| compound | symmetry | case | theory | remark | result |
|---|---|---|---|---|---|
| Mn3CoSe4 | P-43m | - | MACE-MPA-0 (machine-learned potential) | not the ground state | Poisson's ratio (Hill) 0.287; longitudinal acoustic velocity (polycrystalline average) 2.211 km/s; aggregate shear-wave velocity VS 1.209 km/s; Debye temperature ΘD from the average sound velocity 137.9 K |
| L12 titanium trialuminide | Pm-3m | lead replacing titanium, Pb doping level: 25% | HSE12s | - | density of states within about 0.4 eV of the Fermi energy 0.377 states/eV per atom |